First-principles data

CaPdH2 [P4/mmm, no. 123] was studied in PBE, where its formation energy from the elements equals -0.6 eV/atom.
Within PBE, UPt2Si2 [P4/nmm, no. 129] is found to have a formation energy from the elements of -0.8 eV/atom.
Within HSEsol, CsTlTiO3 [P21, no. 4] is found to have a formation energy from the elements of -2.2 eV/atom.
K2NbVCl6 [C2/m, no. 12] was studied in r²SCAN+U, where its formation energy from the elements equals -1.7 eV/atom.
Ca4Y2Mg3Al9 [R-3m, no. 166] (non-spin-polarized) was studied in r2SCAN, where its formation energy from the elements equals -0.3 eV/atom.
When PbF2 (Pnma) is measured, the formation enthalpy is -664 kJ/mol (orthorhombic). α-lead difluoride was studied in HSE06, where its formation energy from the elements equals -2.4 eV/atom.
Within r²SCAN+D4, AlTeI7 [Pc, no. 7] is found to have a formation energy from the elements of -0.4 eV/atom.
magnesium pyrosulfate [C2/c, no. 15] was studied in PBE, where its formation energy from the elements equals -1.6 eV/atom.